First-principles data

monoclinic MnCoFe4Pt2Pd2Ni2 [Pm] by r2SCAN => theoretical band gap 0.0 eV
cubic CdO (cadmium oxide) [Pm-3n], (111)-oriented surface, 7.2 Å thick film by BLYP => theoretical band gap 1.0 eV; vs lab value: bulk CdO (phase not stated): band gap 0.84 eV (indirect)
tetragonal Sc3AgIn2 intermetallic [P4/mmm] by HSE06 => theoretical band gap 0.0 eV
hexagonal TaNb3C2N2 [P-6m2] by r2SCAN => theoretical band gap 0.0 eV
orthorhombic Bi2Sb2S3Se3 [Pmc21], 2D slab, 2-layer slab by HSE06+D3(BJ) => theoretical band gap 1.5 eV
trigonal YInSnBr6 (yttrium indium tin bromide) [P312] by r2SCAN => theoretical band gap 3.2 eV
tetragonal CaY2O2 (calcium yttrium oxide) [I4/mmm] by HSE06 => theoretical band gap 0.0 eV
Sc2Pt5Zn [Pbam], (100) surface, 13.9 Å film by HSEsol => theoretical band gap 0.0 eV
hexagonal TaVB4 (tantalum vanadium boride) [P6/mmm], (11-20)-oriented surface, 4.6 Å thick film by r²SCAN+D3(BJ)-ATM+SOC => theoretical band gap 0.0 eV
tetragonal Y2Ag2Sn intermetallic [P4/mbm], (100)-oriented surface, 7.6 Å thick film by HSE06 => theoretical band gap 0.0 eV
TaW4Mo4 intermetallic, (100)-oriented film, ca. 10 Å thick, in the ordered crystal's own setting, outermost Mo sites occupied by Cr by HSE06 => theoretical band gap 0.0 eV
monoclinic Bi2Sb2S3Te3 [Pm], 2D slab, layer number N = 1 by HSEsol+SOC => theoretical band gap 0.5 eV